Within DFT (r2SCAN), AgMnSnS4(001) (Imma) (top layer 2 S, then 2 Sn, from the bulk band edges) is found to have a conduction band minimum below the vacuum level of 5.68 eV.
Within r²SCAN+rVV10, the (010) surface of Mg2MnTe3 (Cc) (ending in Mg2Te2 over MgMnTe2, from the bulk band edges) is found to have a conduction band minimum below the vacuum level of 3.40 eV.
CdBeS2(010) (Pmc21) (top layer Cd, then S, from the bulk band edges) was studied in hybrid DFT (HSE06), where its conduction band minimum below the vacuum level equals 3.04 eV.
Mg6TiO8(100) (Fm-3m) (top layer O, then Mg4O2, from the bulk band edges) was studied in hybrid DFT (HSE06), where its conduction band minimum below the vacuum level equals 1.05 eV.
Ba2Cu2HfSe5(31-1) (C2/m) (top layer Cu, then Ba, from the bulk band edges) was studied in r²SCAN+rVV10, where its conduction band minimum below the vacuum level equals 3.56 eV.
Within r²SCAN+rVV10, the (001) surface of Tl4Ta2S11 (P-1) (ending in S over Tl, from the bulk band edges) is found to have a conduction band minimum below the vacuum level of 3.58 eV.
Within DFT (r2SCAN), ordered In0.5Al0.5P(001) (P-4m2) (top layer a half-occupied layer of In, then P, from the bulk band edges) is found to have a conduction band minimum below the vacuum level of 3.06 eV.
Within DFT (r2SCAN), Ba2Ta2O7(010) (Cmcm) (top layer 2 O, then Ba, from the bulk band edges) is found to have a conduction band minimum below the vacuum level of 3.81 eV.
Within hybrid DFT (HSE06), the (001) surface of Rb2KScF6 (I4/m) (ending in KScF4 over F, from the bulk band edges) is found to have a conduction band minimum below the vacuum level of -0.29 eV.
anti-Ruddlesden-Popper Ca4P2O(103) (top layer a half-occupied layer of Ca, then P, from the bulk band edges) was studied in DFT (r2SCAN), where its conduction band minimum below the vacuum level equals 0.60 eV.
SrV(BO3)2(10-1) (P-1) (top layer O, then a half-occupied layer of Sr and B, from the bulk band edges) was studied in hybrid DFT (HSE06), where its conduction band minimum below the vacuum level equals 3.90 eV.
Within DFT (r2SCAN), Ca2Ta2O7(110) (Fd-3m) (top layer a half-occupied layer of O, then a half-occupied layer of CaTa, a half-occupied layer of O and CaTaO3, from the bulk band edges) is found to have a conduction band minimum below the vacuum level of 2.75 eV.
C18H20Cu2I2N2O4S2(01-2) (P-1) (top layer H, then H, O, C, H, H, HI, CH, H, C2OH and CNS, from the bulk band edges) was studied in hybrid DFT (HSE06), where its conduction band minimum below the vacuum level equals 4.13 eV.
Within hybrid DFT (HSE06), cubic La2O3(111) (top layer 3 O, then 3 O and 3 O, from the bulk band edges) is found to have a conduction band minimum below the vacuum level of 1.00 eV. Experiment gives La2O3 (P-3m1) an electron affinity of 1.9 eV.
Within hybrid DFT (HSE06), ZnInGaO4(110) (Cmcm) (top layer ZnGa, then O, from the bulk band edges) is found to have a conduction band minimum below the vacuum level of 4.53 eV.
The (001) surface of Ba2Cu2CoO2S2 (I4/mmm) (ending in half a plane of Cu over S, from the bulk band edges) was studied in hybrid DFT (HSE06), where its conduction band minimum below the vacuum level equals 3.19 eV.
Within DFT (r2SCAN), Pr3SbO7(001) (Cmcm) (top layer Pr2O3, then 2 O, from the bulk band edges) (remark: 4f levels left out) is found to have a conduction band minimum below the vacuum level of 0.88 eV.
Within hybrid DFT (HSE06), Gd2Ti4O11(10-1) (C2/c) (top layer O, then O and Gd, from the bulk band edges) is found to have a conduction band minimum below the vacuum level of 3.41 eV.
Within r²SCAN+rVV10, the (100) surface of Cu3In3SiSe8 (P-4) (ending in half a plane of CuIn2 over 2 Se, from the bulk band edges) is found to have a conduction band minimum below the vacuum level of 4.65 eV.
Within r²SCAN+U, the (1-11) surface of rhodonite (MnSiO3) (P-1) (ending in O (out of MnO2) over Mn (out of MnSiO2), O (out of MnO), Mn (out of MnO), SiO2 (out of MnSiO2), O, MnO (out of MnO2) and MnSiO, from the bulk band edges) is found to have a conduction band minimum below the vacuum level of 2.53 eV.
Within DFT (r2SCAN), the (111) surface of Ni3GeS4 (C2) (ending in 2 Ni over Ge, from the bulk band edges) is found to have a conduction band minimum below the vacuum level of 4.61 eV.
MnPSe3(10-11) (R-3) (top layer Se, then Mn, Se, Se and P, from the bulk band edges) was studied in r²SCAN+rVV10, where its conduction band minimum below the vacuum level equals 3.69 eV.
huntite-type LaFe3(BO3)4(11-23) (top layer O, then 2 O and LaO, from the bulk band edges) was studied in r²SCAN+U, where its conduction band minimum below the vacuum level equals 4.07 eV.
Within hybrid DFT (HSE06), ZnO2(210) (Pa-3) (top layer a half-occupied layer of O, then a half-occupied layer of Zn, a half-occupied layer of O and O, from the bulk band edges) is found to have a conduction band minimum below the vacuum level of 2.19 eV.